## Ge, substitutional Te impurity (Te_{Ge}), N_defect = 1e20 cm^-3, charge state +2, free-carrier scattering omitted
PBEsol (partly with r2SCAN force constants) + T-matrix and Boltzmann transport results
remark: the same calculation in r2SCAN missed its lab check on dopants that give free carriers; from a small supercell, whose images affect the defect strongly; the host's gap nearly or wholly closes in this functional
mean phonon-defect scattering rate from the force-constant change alone (0.5 THz): 0.015 ns⁻¹
mean phonon-defect scattering rate from the force-constant change alone (1 THz): 0.30 ns⁻¹
mean phonon-defect scattering rate from the force-constant change alone (1.5 THz): 3.5 ns⁻¹
mean phonon-defect scattering rate from the force-constant change alone (2 THz): 27 ns⁻¹
mean phonon-defect scattering rate from the force-constant change alone (3 THz): 14 ns⁻¹
mean phonon-defect scattering rate from the force-constant change alone (4 THz): 4.5 ns⁻¹

## wurtzite ZnO (space group P63mc), Si on Zn's site next to a vacancy of Zn, charge 0
r2SCAN results
remark: such values missed their lab check
initial-state O 1s binding-energy shift from the perfect crystal (one atom 1.1 Å from the defect's centre): 0.21 eV
initial-state O 1s binding-energy shift from the perfect crystal (mean over 2 atoms 2.3 Å from the defect's centre): 0.98 eV
initial-state O 1s binding-energy shift from the perfect crystal (one atom 2.7 Å from the defect's centre): -1.16 eV
initial-state O 1s binding-energy shift from the perfect crystal (one atom 2.8 Å from the defect's centre): -1.11 eV
initial-state O 1s binding-energy shift from the perfect crystal (one atom 3.2 Å from the defect's centre): 0.99 eV
initial-state O 1s binding-energy shift from the perfect crystal (one atom 3.6 Å from the defect's centre): -1.29 eV

## zinc-blende SiGe, Hg-on-Si substitution (Hg_{Si}), ordered-alloy cell, N↑ − N↓ equivalent to 1 μB with defect charge -1 and 0 μB with defect charge -2
HSE06 + one-dimensional multiphonon theory results
remark: the carrier changes its orbital on the way; other routes probably dominate; such values missed their lab check badly, and real capture can be far faster
direct multiphonon capture cross-section at 300 K (electron capture at charge -1): 6.9e-21 cm²
direct multiphonon capture cross-section at 150 K (electron capture at charge -1): 6e-23 cm²
direct multiphonon capture cross-section at 450 K (electron capture at charge -1): 5.9e-20 cm²
direct multiphonon capture coefficient at 300 K (electron capture at charge -1): 1.4e-13 cm³/s
activation energy of the capture cross-section near 300 K (electron capture at charge -1): 0.16 eV

## wurtzite-type CoO(0001) surface with a bridging OH coverage of 5.7 nm⁻² (model of the native oxide of Co), reaction O-H* + HfCp(OMe)3 → O-Hf(C5H5)(OMe)2* + MeOH (HfCp(OMe)3 = (cyclopentadienyl)trimethoxohafnium), in-plane cell area 1.40 nm²
r2SCAN+rVV10 results
H-O distance at the transition state (a bond that the reaction forms): 1.18 Å
Hf-O distance at the transition state (a bond that the reaction forms): 2.17 Å
O-H distance at the transition state (a bond that the reaction breaks): 1.23 Å
Hf-O distance at the transition state (a bond that the reaction breaks): 2.22 Å
lower bound on the transition state's imaginary frequency: 745 cm-1
zero-point correction to the transition-state energy (relative to the separated reactants): -0.05 eV

## Mo
r2SCAN results
remark: not checked against measurements
ballistic conductance per area (across the (001) plane): 1.24 ×10¹⁵ S/m²
ballistic conductance per area (across the (110) plane): 1.16 ×10¹⁵ S/m²
ballistic conductance per area (across the (111) plane): 1.21 ×10¹⁵ S/m²
ballistic conductance per area (mean over all planes): 1.20 ×10¹⁵ S/m²

## H2 adsorbed on Ru(0001) precovered with 1.3 chd per nm², 1.59 nm² cell, chd: 1,3-cyclohexadiene
optB88-vdW//rev-vdW-DF2 results
remark: the same calculation in rev-vdW-DF2 missed its lab check on clean surfaces; it may split as it lands; the search may have missed a lower arrangement of the layer; the clean surface's cell may differ in width
change in adsorption energy from the clean surface (positive if weaker): 0.07 eV

## wurtzite AlN with La on 8.33% of the cation sites, with the dopants confined to every second basal plane, stress-free, Al44La4N48 cell, single domain
LDA results
remark: the same calculation in r2SCAN+rVV10 missed its lab check
piezoelectric constant d33: 5.7 pm/V
piezoelectric constant d31: -2.6 pm/V
piezoelectric constant d15: -6.1 pm/V
piezoelectric constant d33,f of a clamped film (along c): 4.09 pm/V

## protonolysis reaction In(CH3)3(g) + HCOOH(g) → In(HCOO)(CH3)2(g) + CH4(g)
ωB97X-D3(BJ) results
In-O distance (new bond in the first product): 2.26 Å
In-O Mayer bond order (new bond in the first product): 0.81
Hirshfeld charge on the In in the first product: 0.65 e
H-C distance (new bond in the second product): 1.10 Å
H-C Mayer bond order (new bond in the second product): 1.00

## alpha-quartz SiO2, Al–B complex (Al_{Si}–B_{Si}), charge -1, spin 1/2, about C1 symmetry, nucleus: B with 4 O at 1.43 to 1.53 Å, part of the defect, 1.53 Å from the atom with the most spin
HSE06 results
remark: HSE06, which gave the structure, may spread the hole too far
quadrupole coupling eQVzz/h of ¹¹B: 0.97 MHz
field-gradient asymmetry η: 0.36
net spin on the atom (in its Voronoi cell): -0.014 electrons
net s spin on the atom (in its PAW sphere): -0.004 electrons
net p spin on the atom (in its PAW sphere): -0.013 electrons

## amorphous InGaZnO4 (cooled at 270 K/ps), O atom (bonded to 1 In, 1 Ga and 2 Zn at 1.85 to 2.45 Å), defect-free, quenched sample 3
r2SCAN results
remark: such values missed their lab check; a learned potential made the glass
quadrupole coupling C_Q of ¹⁷O: 2.47 MHz
field-gradient asymmetry η: 0.41

## bare Au(111), ordered monolayer of the thiol C11H25NS (R-SH → RS* + ½ H2, R = 11-aminoundecyl), 5.49 molecules per nm², 2 per cell
r2SCAN+rVV10 on rev-vdW-DF2 geometries results
remark: not checked against measurements; without the metal adatoms that real thiolates bind; without the herringbone reconstruction
reaction energy per molecule (from the uncoated surface and the gas, negative if favourable): -1.49 eV

## one adsorbed Mo atom on an Cu(110) substrate
transition-state theory on r2SCAN+rVV10 results
remark: this method missed its lab check on barriers; the adatom is metastable, as it's lower once it enters or rearranges the surface; functionals disagree on its spin
rate per path of hopping in the easiest direction (25 °C): 4.3e+09 s⁻¹
rate per path of hopping in the easiest direction (100 °C): 1.4e+10 s⁻¹
rate per path of hopping in the easiest direction (250 °C): 5.4e+10 s⁻¹

## bare TiN(100), reaction [C6H13S]* + MoO2Cl2 → Cl* + [C6H13S]MoO2Cl at a full inhibitor layer of hexanethiol (bound by HexSH → C6H13S* + ½ H2; 5.6 per nm²), less one molecule per cell,, 1.78 nm² cell
optB88-vdW//r2SCAN+rVV10 results
remark: not checked against measurements
reaction energy (from the separated reactants to the separated products): 0.41 eV

## fcc Cu(111) / Zr-terminated CrB-type ZrSi(010) junction, lowest layer listed first, 15 and 6 surface cells matched, strain within 1.5%, close-packed rows parallel
r2SCAN results
remark: an idealized interface
net Bader charge per area of the lower Cu: -3.0 e/nm²
net Bader charge per area of the upper ZrSi: 3.0 e/nm²

## stepwise complex formation equilibrium [CrF3(H2O)3] + F⁻ ⇌ [CrF4(H2O)2]⁻ + H2O in aqueous medium
r2SCAN-D4/SMD//B3LYP-D4 with 12 explicit outer waters results
remark: the same calculation in ωB97M-V/SMD missed its lab check; the method's mean absolute error on like measurements is 1.9 log units
log10 of the binding constant at 25 °C: 1.3

## amorphous indium gallium zinc oxide with an atomic ratio of In:Ga:Zn = 5:1:3, Ga atom (bonded to 4 O at 1.85 to 1.91 Å), quenched structure 2, no defects
r2SCAN results
remark: such values missed their lab check; a learned potential made the glass
quadrupole coupling C_Q of ⁷¹Ga: -12.0 MHz
field-gradient asymmetry η: 0.47

## CH2C(O)CHC(CH2)O adsorbed on Si-terminated PtSi(011) (axes b < a < c)
r2SCAN+rVV10//rev-vdW-DF2 results
remark: the same calculation in rev-vdW-DF2 missed its lab check
formation energy (against CH4(g), H2O(g) and H2(g)): 4.05 eV

## Zn substituting for W in free-standing monolayer 2H-WS2
HSE06 results
remark: the spin is unsure; such sites, shapes and spins missed their lab check
net spin moment (charge -1): 3 μB

## monoclinic ZrO2 (space group P21/c), Cu on Zr's site, charge +1, spin 1, about C1 symmetry, nucleus: O with 1 Cu at 1.80 Å and 2 Zr at 2.10 to 2.23 Å, 2.6 Å from the atom with the most spin
HSE06 results
remark: a lower, rearranged state exists
principal ¹⁷O hyperfine value (smallest in size): -0.37 MHz
principal ¹⁷O hyperfine value (middle in size): 3.10 MHz
principal ¹⁷O hyperfine value (largest in size): -10.3 MHz
core-polarization part of the isotropic ¹⁷O hyperfine coupling: 2.89 MHz

## elementary step SiFI2* → SiI2* + F* at the Ni/Si-terminated (111) surface of NiSi
rev-vdW-DF2 results
remark: not checked against measurements; the surface itself rearranges; a bond is so stretched that an adsorbate may be little more than its pieces
reaction energy (each species adsorbed separately): -0.59 eV

## free-standing h-BN monolayer with an Cl adatom
r2SCAN+rVV10 results
remark: not checked against measurements
binding energy of the free neutral atom to the sheet (positive if bound): 0.65 eV

## clean Rh(111), O atom (bonded to H, and to 3 Rh of the surface) of intact adsorbed OH, θ = 1.01 nm⁻²
r2SCAN on r2SCAN+rVV10 geometries results
Bader charge of O (ground state): -1.15 e
Bader charge of O (with the core hole, counting its charge): -1.01 e
adsorbate's gain of Bader electrons with the core hole (which overstates the charge transfer): 0.53

## gas-phase dissociation BMe2(StBu) → BMe(StBu) + CH3
B2GP-PLYP-D3(BJ)//ωB97X-D3(BJ) results
remark: not checked against measurements
bond dissociation energy at 0 K: 4.09 eV

## heavily doped InGaZnO4 (R3m) in which 3.1×10²¹ titanium atoms per cm³ replace 25% of the zinc atoms, gallium and zinc occupying different crystal layers, neutral dopant superlattice, r2SCAN cell parameters of the undoped host, SOC excluded
r2SCAN results
remark: not checked against measurements; dopant states pin the Fermi level, so the carrier count is an estimate
magnetic moment per dopant: 1.03 μB
magnetic moment on Ti: 0.89 μB
magnetic moment on Ti's neighbors: -0.04 μB